Formula & Symmetry & Case & Method & Work function [eV] \\
\hline
BaCaGa$_4$P$_4$ (11$\bar{2}$0) surface & P$\bar{3}$m1 & 5.9 Å thick film & r2SCAN & 3.98 \\
NiCu & P-6m2 & (11-20) surface, 8.6 Å film & PBEsol & 4.66 \\
Pt2Ge3 & Pnma & (001) surface, 9.3 Å film & PBE & 4.61 \\
Ru2CoNi3Al6 & Cmmm & (010) surface, 6.2 Å film & r2SCAN+rVV10 & 4.97 \\
In$_6$Al (100) surface & C2/m & 5.8 Å thick film & PBE & 3.91 \\
SrSi$_2$ (001) surface & P4$_3$32 & 6.5 Å thick film & optB86b-vdW & 3.52 \\
ZrGe (10$\bar{1}$0) surface & P6$_3$/mmc & 13.2 Å thick film & PBE & 4.32 \\
WTiSi$_2$ (010) surface & P$\bar{6}$m2 & 5.9 Å thick film & LDA & 3.77 \\